First-principles data

rev-vdW-DF2 predicts that CH3NH2* → CH3* + NH2* on the Mo/Si-terminated tetragonal MoSi2(110) surface has a d(C–N) at the transition state for the bond being cleaved of 1.98 Å, an imaginary frequency of the transition state (magnitude, rigid slab) of 724 cm⁻¹, a net Bader charge of the adsorbate at the transition state of -0.30 e and a zero-point vibrational energy correction to the forward reaction barrier of -0.15 eV.
rev-vdW-DF2 predicts that scission of surface-bound CH3NH into surface-bound CH3 and NH on the Al/Ru termination of RuAl(110) has a d(C–N) at the transition state for the bond being cleaved of 1.94 Å, an imaginary frequency of the transition state (magnitude, rigid slab) of 637 cm⁻¹, a net Bader charge of the adsorbate at the transition state of -0.79 e and a zero-point vibrational energy correction to the forward reaction barrier of -0.14 eV.
rev-vdW-DF2 predicts that adsorbed CH3C(C)NCCH2 splitting into adsorbed CH3CC and CH2CN on the η2-CuAl(001) slab (Al/Cu-terminated, axes b < c < a) has a d(C–N) at the transition state for the bond being cleaved of 3.02 Å, an imaginary frequency of the transition state (magnitude, rigid slab) of 129 cm⁻¹, a net Bader charge of the adsorbate at the transition state of -3.08 e and a zero-point vibrational energy correction to the forward reaction barrier of -0.12 eV.
rev-vdW-DF2 gives bond cleavage in CHNH* to yield CH* and NH* on the Si-terminated HfSi(210) slab (bulk cell with b < c < a) a d(C–N) at the transition state for the bond being cleaved of 1.99 Å, an imaginary frequency of the transition state (magnitude, rigid slab) of 561 cm⁻¹, a net Bader charge of the adsorbate at the transition state of -2.05 e and a zero-point vibrational energy correction to the forward reaction barrier of -0.11 eV.
rev-vdW-DF2 predicts that the surface reaction CH2N_ads → CH2_ads + N_ads on Ti5Si3(0001), Si/Ti termination (remark: the program warned about an electronic state) has a d(C–N) at the transition state for the bond being cleaved of 2.01 Å, an imaginary frequency of the transition state (magnitude, rigid slab) of 491 cm⁻¹, a net Bader charge of the adsorbate at the transition state of -1.96 e and a zero-point vibrational energy correction to the forward reaction barrier of -0.10 eV.